RbCrUO₆ (space group P2₁/c, no. 14)
functional: r2SCAN+U
n(Rb 4p) per atom summed over filled states: 6.0
DOS-weighted average of E − E_VBM over occupied Rb 4p states: -9.14 eV
n(Cr 3d) per atom summed over filled states: 3.9
DOS-weighted average of E − E_VBM over occupied Cr 3d states: -4.00 eV
n(U 6d) per atom summed over filled states: 1.7
DOS-weighted average of E − E_VBM over occupied U 6d states: -3.84 eV

CeAu₄Zn₂ (space group I4/mmm, no. 139)
functional: r2SCAN
n(Zn 3d) per atom summed over filled states: 10
centroid of the occupied Zn 3d PDOS (EF = 0): -7.66 eV

Ba5Ag2 (space group C2/c)
functional: r2SCAN
n(Ba 5p) per atom summed over filled states: 6.0
centroid of the occupied Ba 5p PDOS (EF = 0): -14.66 eV
n(Ag 4d) per atom summed over filled states: 9.9
centroid of the occupied Ag 4d PDOS (EF = 0): -4.93 eV

AgAu3Zn4 (space group R-3m)
functional: r2SCAN
n(Ag 4d) per atom summed over filled states: 9.9
centroid of the occupied Ag 4d PDOS (EF = 0): -5.39 eV
n(Au 5d) per atom summed over filled states: 9.8
centroid of the occupied Au 5d PDOS (EF = 0): -5.18 eV
n(Zn 3d) per atom summed over filled states: 10
centroid of the occupied Zn 3d PDOS (EF = 0): -7.93 eV

Ce₂Co₇B₃ (space group P6/mmm, no. 191)
functional: r2SCAN
n(Ce 5d) per atom summed over filled states: 2.6
centroid of the occupied Ce 5d PDOS (EF = 0): -3.13 eV
n(Ce 4f) per atom summed over filled states: 1.1
centroid of the occupied Ce 4f PDOS (EF = 0): -1.04 eV
n(Co 3d) per atom summed over filled states: 7.8
centroid of the occupied Co 3d PDOS (EF = 0): -2.41 eV

Y₈ZnAs₃Te₄ (space group R3̄m, no. 166)
functional: r2SCAN+rVV10
n(Y 4d) per atom summed over filled states: 2.1
n(Zn 3d) per atom summed over filled states: 9.9
centroid of the occupied Zn 3d PDOS (EF = 0): -7.03 eV
n(As 4s) per atom summed over filled states: 1.5
centroid of the occupied As 4s PDOS (EF = 0): -11.24 eV
n(As 4p) per atom summed over filled states: 4.0

La₂SnAs₄ (space group P4̄m2, no. 115)
functional: r2SCAN+rVV10
n(La 5d) per atom summed over filled states: 2.1
n(La 4f) per atom summed over filled states: 0.2
centroid of the occupied La 4f PDOS (EF = 0): -2.06 eV
n(Sn 5s) per atom summed over filled states: 1.6
centroid of the occupied Sn 5s PDOS (EF = 0): -7.02 eV
n(Sn 5p) per atom summed over filled states: 2.1

Ta3VMn2 (space group P4/mmm)
functional: r2SCAN
n(Ta 5d) per atom summed over filled states: 4.0
centroid of the occupied Ta 5d PDOS (EF = 0): -2.45 eV
n(V 3d) per atom summed over filled states: 3.9
centroid of the occupied V 3d PDOS (EF = 0): -1.46 eV
n(Mn 3d) per atom summed over filled states: 6.0
centroid of the occupied Mn 3d PDOS (EF = 0): -1.81 eV

Mg5Au4Ga (space group P4/mmm)
functional: r2SCAN
n(Au 5d) per atom summed over filled states: 9.8
centroid of the occupied Au 5d PDOS (EF = 0): -5.08 eV
n(Ga 4s) per atom summed over filled states: 1.6
centroid of the occupied Ga 4s PDOS (EF = 0): -6.12 eV
n(Ga 4p) per atom summed over filled states: 3.0
centroid of the occupied Ga 4p PDOS (EF = 0): -3.07 eV

GeOSe (space group Cc, no. 9)
functional: r2SCAN
n(Se 4p) per atom summed over filled states: 4.3
DOS-weighted average of E − E_VBM over occupied Se 4p states: -2.11 eV

YTiCo (space group P4/nmm, no. 129)
functional: r2SCAN
n(Y 4d) per atom summed over filled states: 2.2
centroid of the occupied Y 4d PDOS (EF = 0): -1.55 eV
n(Ti 3d) per atom summed over filled states: 3.0
centroid of the occupied Ti 3d PDOS (EF = 0): -1.61 eV
n(Co 3d) per atom summed over filled states: 8.0
centroid of the occupied Co 3d PDOS (EF = 0): -1.68 eV

Sr₂Pt₃AgZn₄ (space group P4̄m2, no. 115)
functional: r2SCAN
n(Pt 5d) per atom summed over filled states: 9.5
centroid of the occupied Pt 5d PDOS (EF = 0): -3.09 eV
n(Ag 4d) per atom summed over filled states: 9.9
centroid of the occupied Ag 4d PDOS (EF = 0): -5.35 eV
n(Zn 3d) per atom summed over filled states: 10
centroid of the occupied Zn 3d PDOS (EF = 0): -7.39 eV

CsKPbF₆ (space group P312, no. 149)
functional: r2SCAN
n(Pb 6p) per atom summed over filled states: 0.7
DOS-weighted average of E − E_VBM over occupied Pb 6p states: -2.07 eV
n(F 2p) per atom summed over filled states: 5.6
DOS-weighted average of E − E_VBM over occupied F 2p states: -0.69 eV

Rh7Al (space group Fm-3m)
functional: r2SCAN
n(Rh 4d) per atom summed over filled states: 8.2
centroid of the occupied Rh 4d PDOS (EF = 0): -2.98 eV
n(Al 3p) per atom summed over filled states: 2.1
centroid of the occupied Al 3p PDOS (EF = 0): -4.02 eV

Hf2NbIr (space group P4/mmm)
functional: r2SCAN
n(Hf 5d) per atom summed over filled states: 3.0
centroid of the occupied Hf 5d PDOS (EF = 0): -2.36 eV
n(Nb 4d) per atom summed over filled states: 4.3
centroid of the occupied Nb 4d PDOS (EF = 0): -1.53 eV
n(Ir 5d) per atom summed over filled states: 7.9
centroid of the occupied Ir 5d PDOS (EF = 0): -3.38 eV

Y₂RuPd (space group Fm3̄m, no. 225)
functional: r2SCAN
n(Y 4d) per atom summed over filled states: 2.0
centroid of the occupied Y 4d PDOS (EF = 0): -2.15 eV
n(Ru 4d) per atom summed over filled states: 7.6
centroid of the occupied Ru 4d PDOS (EF = 0): -1.51 eV
n(Pd 4d) per atom summed over filled states: 9.3
centroid of the occupied Pd 4d PDOS (EF = 0): -3.40 eV

Ti₅Rh₄Ga (space group P4/mmm, no. 123)
functional: r2SCAN
n(Ga 4p) per atom summed over filled states: 2.5
centroid of the occupied Ga 4p PDOS (EF = 0): -3.38 eV

C16H22N2O5 (space group P1)
functional: r2SCAN+rVV10
n(N 2p) per atom summed over filled states: 3.9
DOS-weighted average of E − E_VBM over occupied N 2p states: -5.37 eV

CaPdCu4 (space group P-6m2)
functional: r2SCAN
n(Pd 4d) per atom summed over filled states: 9.6
centroid of the occupied Pd 4d PDOS (EF = 0): -3.23 eV
n(Cu 3d) per atom summed over filled states: 9.8
centroid of the occupied Cu 3d PDOS (EF = 0): -2.94 eV

LaPd2Al (space group Pnma)
functional: r2SCAN
n(Al 3p) per atom summed over filled states: 2.1
centroid of the occupied Al 3p PDOS (EF = 0): -2.63 eV

LaInBr (space group R-3m)
functional: r2SCAN+rVV10
n(La 5d) per atom summed over filled states: 1.9
DOS-weighted average of E − E_VBM over occupied La 5d states: -2.74 eV
n(La 4f) per atom summed over filled states: 0.2
DOS-weighted average of E − E_VBM over occupied La 4f states: -1.89 eV
n(In 5s) per atom summed over filled states: 1.0
DOS-weighted average of E − E_VBM over occupied In 5s states: -5.82 eV

InGa9Sn2 (space group P4/mmm)
functional: r2SCAN
n(In 5s) per atom summed over filled states: 1.1
centroid of the occupied In 5s PDOS (EF = 0): -5.11 eV
n(In 5p) per atom summed over filled states: 1.8
centroid of the occupied In 5p PDOS (EF = 0): -4.73 eV
n(Ga 4s) per atom summed over filled states: 1.3
centroid of the occupied Ga 4s PDOS (EF = 0): -5.38 eV

Rb4K3F8 (space group C2/m)
functional: r2SCAN
n(Rb 4p) per atom summed over filled states: 5.9
centroid of the occupied Rb 4p PDOS (EF = 0): -7.15 eV
n(K 3p) per atom summed over filled states: 6.0
centroid of the occupied K 3p PDOS (EF = 0): -10.11 eV
n(F 2p) per atom summed over filled states: 5.8
centroid of the occupied F 2p PDOS (EF = 0): -0.58 eV

Ta2RhAu (space group Pmmm)
functional: r2SCAN
n(Ta 5d) per atom summed over filled states: 4.0
centroid of the occupied Ta 5d PDOS (EF = 0): -2.45 eV
n(Rh 4d) per atom summed over filled states: 8.2
centroid of the occupied Rh 4d PDOS (EF = 0): -3.03 eV
n(Au 5d) per atom summed over filled states: 9.4
centroid of the occupied Au 5d PDOS (EF = 0): -5.71 eV

Pu₂N₂F (space group C2/m, no. 12)
functional: r2SCAN
n(Pu 6d) per atom summed over filled states: 1.5
DOS-weighted average of E − E_VBM over occupied Pu 6d states: -3.72 eV
n(Pu 5f) per atom summed over filled states: 5.0
DOS-weighted average of E − E_VBM over occupied Pu 5f states: -1.42 eV
n(N 2p) per atom summed over filled states: 3.8
DOS-weighted average of E − E_VBM over occupied N 2p states: -3.28 eV

PaFe₃B (space group Pm3̄m, no. 221)
functional: r2SCAN
n(Pa 6d) per atom summed over filled states: 3.3
centroid of the occupied Pa 6d PDOS (EF = 0): -3.17 eV
n(Pa 5f) per atom summed over filled states: 1.7
centroid of the occupied Pa 5f PDOS (EF = 0): -1.59 eV
n(Fe 3d) per atom summed over filled states: 6.9
centroid of the occupied Fe 3d PDOS (EF = 0): -2.09 eV

AgNi₃O₂F₆ (space group P3̄m1, no. 164)
functional: r2SCAN+U
n(Ag 4d) per atom summed over filled states: 9.6
centroid of the occupied Ag 4d PDOS (EF = 0): -1.74 eV
n(Ni 3d) per atom summed over filled states: 8.0
centroid of the occupied Ni 3d PDOS (EF = 0): -3.63 eV
n(O 2p) per atom summed over filled states: 4.8
centroid of the occupied O 2p PDOS (EF = 0): -3.47 eV

CaMg₆Zn₆ (space group Immm, no. 71)
functional: r2SCAN
n(Zn 3d) per atom summed over filled states: 10
centroid of the occupied Zn 3d PDOS (EF = 0): -7.61 eV

LiAcIr₂Ga₂ (space group P3̄m1, no. 164)
functional: r2SCAN
n(Ga 4s) per atom summed over filled states: 1.2
centroid of the occupied Ga 4s PDOS (EF = 0): -6.89 eV
n(Ga 4p) per atom summed over filled states: 2.1
centroid of the occupied Ga 4p PDOS (EF = 0): -3.38 eV

C₃H₅N₅O (space group P2₁/c, no. 14)
functional: r2SCAN+rVV10
n(C 2p) per atom summed over filled states: 1.8
DOS-weighted average of E − E_VBM over occupied C 2p states: -5.64 eV
n(H 1s) per atom summed over filled states: 0.5
DOS-weighted average of E − E_VBM over occupied H 1s states: -7.88 eV
n(O 2p) per atom summed over filled states: 4.7
DOS-weighted average of E − E_VBM over occupied O 2p states: -3.12 eV

Sc₃Mg₂Al (space group P4/mmm, no. 123)
functional: r2SCAN
n(Sc 3d) per atom summed over filled states: 2.0
centroid of the occupied Sc 3d PDOS (EF = 0): -1.15 eV
n(Al 3p) per atom summed over filled states: 2.7
centroid of the occupied Al 3p PDOS (EF = 0): -2.29 eV

BaLaAs₂S₆ (space group P2₁/c, no. 14)
functional: r2SCAN+rVV10
n(Ba 5p) per atom summed over filled states: 6.0
DOS-weighted average of E − E_VBM over occupied Ba 5p states: -12.61 eV
n(La 5d) per atom summed over filled states: 1.8
n(La 4f) per atom summed over filled states: 0.2
DOS-weighted average of E − E_VBM over occupied La 4f states: -1.84 eV
n(As 4s) per atom summed over filled states: 1.8